| compound | symmetry | theory | heat of formation [eV atom⁻¹] |
|---|---|---|---|
| chlorine monoxide (ClO) | #2 | r2SCAN+D4 | 0.06 |